Computed values

Formula  Space group  Case  Method  Result
ordered Ba₀.₅Sr₀.₅TiO₃  Pm  pressurized to 3 GPa  PBEsol  maximum distance from Sr to its first-shell neighbors 2.819 Å; volume change -1.976 %
Sr₅Sb₃O₁₂  P1̄  +1.6% uniaxial strain parallel to [010]  PBE  maximum distance from Sr to its first-shell neighbors 3.096 Å; mean strain normal to the load axis -0.467 %